Computed values

Within LAK + Landauer transport, the hcp Ru (10$\bar{1}$1)[1$\bar{2}$10] symmetrical tilt grain boundary containing Zn (dopant on Ru site, 2.53 dopant atoms/nm²) (remark: the same calculation in r2SCAN missed its lab check on pure metals' clean boundaries; may not be converged) is found to have a specific resistance added to the clean boundary's of 0.262 fΩ m², a specific resistance of 0.550 fΩ m², a mean electron reflection probability of 47.3 % and a Landauer conductance per area of 0.8587 ×10¹⁵ S/m².
manganese at the symmetric [$\bar{1}$11] tilt boundary Σ7 (321) of fcc rhodium (dopant on Rh site, 3.7 dopant atoms/nm²) was studied in PBEsol + Landauer transport (remark: the same calculation in r2SCAN missed its lab check on pure metals' clean boundaries; what a magnetic solute adds depends strongly on the functional; may not be converged), where its specific resistance added to the clean boundary's equals 0.108 fΩ m², its specific resistance equals 0.614 fΩ m², its mean electron reflection probability equals 58.5 % and its Landauer conductance per area equals 0.9523 ×10¹⁵ S/m².
the fluorite CoSi$_2$ Σ11 (113)[1$\bar{1}$0] symmetric tilt boundary with Ni replacing Co (GB solute coverage = 2.13 atoms nm⁻²) was studied in r2SCAN + Landauer transport (remark: this method missed its lab check on pure metals' clean boundaries; the solute hardly binds there; the solute's site lies off the boundary plane; may not be converged), where its specific resistance added to the clean boundary's equals 0.22 fΩ m², its specific resistance equals 2.20 fΩ m², its mean electron reflection probability equals 63.9 % and its Landauer conductance per area equals 0.2899 ×10¹⁵ S/m².
Sc at the Σ11 (113)[1$\bar{1}$0] STGB in fcc Ir (dopant on Ir site, 1.17 dopant atoms/nm²) was studied in LAK + Landauer transport (remark: the same calculation in r2SCAN missed its lab check on pure metals' clean boundaries; may not be converged), where its specific resistance added to the clean boundary's equals 0.097 fΩ m², its specific resistance equals 0.396 fΩ m², its mean electron reflection probability equals 44.2 % and its Landauer conductance per area equals 1.117 ×10¹⁵ S/m².
Within PBEsol + Landauer transport, Cl substituting for Ni at the Σ3 (112)[1-10] symmetric tilt grain boundary in CsCl-type NiAl (1.24 solute atoms per nm²) (remark: the same calculation in r2SCAN missed its lab check on pure metals' clean boundaries) is found to have a specific resistance added to the clean boundary's of 0.195 fΩ m², a specific resistance of 0.475 fΩ m², a mean electron reflection probability of 33.3 % and a Landauer conductance per area of 0.7008 ×10¹⁵ S/m².
Zn substituting for Si at the (011) twin boundary in C54 TiSi$_2$ (3.53 solute atoms per nm², with a the shortest axis and c the longest) was studied in r2SCAN + Landauer transport (remark: this method missed its lab check on pure metals' clean boundaries; may not be converged), where its specific resistance added to the clean boundary's equals 0.704 fΩ m², its specific resistance equals 1.53 fΩ m², its mean electron reflection probability equals 48.3 % and its Landauer conductance per area equals 0.3158 ×10¹⁵ S/m².
Within r2SCAN + Landauer transport, titanium at a Σ3 (110) twist grain boundary in body-centered cubic molybdenum (dopant on Mo site, 2.37 dopant atoms/nm²) (remark: this method missed its lab check on pure metals' clean boundaries; the solute hardly binds there; the solute's site lies off the boundary plane; may not be converged) is found to have a specific resistance added to the clean boundary's of 0.091 fΩ m², a specific resistance of 0.851 fΩ m², a mean electron reflection probability of 49.6 % and a Landauer conductance per area of 0.5831 ×10¹⁵ S/m².
Within LAK + Landauer transport, the L12 Al$_3$Sc Σ5 (310)[001] symmetric tilt boundary with Cu replacing Al (GB solute coverage = 1.89 atoms nm⁻²) (remark: the same calculation in r2SCAN missed its lab check on pure metals' clean boundaries; may not be converged) is found to have a specific resistance added to the clean boundary's of 0.14 fΩ m², a specific resistance of 1.95 fΩ m², a mean electron reflection probability of 52.9 % and a Landauer conductance per area of 0.2717 ×10¹⁵ S/m².
Within LAK + Landauer transport, P substituting for Ni at the (110) twin boundary in MnP-type NiSi (2.94 solute atoms per nm²) (remark: the same calculation in r2SCAN missed its lab check on pure metals' clean boundaries; may not be converged) is found to have a specific resistance added to the clean boundary's of 1.28 fΩ m², a specific resistance of 2.47 fΩ m², a mean electron reflection probability of 59.7 % and a Landauer conductance per area of 0.2418 ×10¹⁵ S/m².
Within PBEsol + Landauer transport, F at the Σ9 (221)[1$\bar{1}$0] symmetric tilt grain boundary in fcc Cu (dopant on Cu site, 1.3 dopant atoms/nm²) (remark: the same calculation in r2SCAN missed its lab check on pure metals' clean boundaries) is found to have a specific resistance added to the clean boundary's of 0.132 fΩ m², a specific resistance of 0.378 fΩ m², a mean electron reflection probability of 30.1 % and a Landauer conductance per area of 0.7972 ×10¹⁵ S/m².
Within PBEsol + Landauer transport, Ru substituting for Al at the Σ3 (111)[1$\bar{1}$0] symmetric tilt grain boundary in CsCl-type RuAl (GB solute coverage = 3.24 atoms nm⁻²) (remark: the same calculation in r2SCAN missed its lab check on pure metals' clean boundaries; may not be converged) is found to have a specific resistance added to the clean boundary's of -0.29 fΩ m², a specific resistance of 1.21 fΩ m², a mean electron reflection probability of 62.6 % and a Landauer conductance per area of 0.5176 ×10¹⁵ S/m².
Within LAK + Landauer transport, interstitial C at the 52.2° Σ75 asymmetric GB in bcc W with (3 $\bar{4}$ 0)/(2 $\bar{1}$1 10) planes (stability rank 1 (of 135 sites, from the most stable down) by ML interatomic potential, 0.66 solute atoms per nm² of area) (remark: the same calculation in r2SCAN missed its lab check on pure metals' clean boundaries) is found to have a specific resistance added to the clean boundary's of -0.044 fΩ m², a specific resistance of 1.96 fΩ m², a mean electron reflection probability (incident from the (3 -4 0) grain) of 58.3 %, a mean electron reflection probability (incident from the (2 -11 10) grain) of 58.0 % and a Landauer conductance per area of 0.2965 ×10¹⁵ S/m².
Within LAK + Landauer transport, substitutional Si on the Mo site at the (112)[1$\bar{1}$0] symmetric tilt grain boundary of C11b MoSi$_2$ (GB solute coverage = 1.22 atoms nm⁻²) (remark: the same calculation in r2SCAN missed its lab check on pure metals' clean boundaries; may not be converged; sensitive to the cell, as the crystal has few channels) is found to have a specific resistance added to the clean boundary's of 8.1 fΩ m², a specific resistance of 24.5 fΩ m², a mean electron reflection probability of 74.0 % and a Landauer conductance per area of 0.03024 ×10¹⁵ S/m².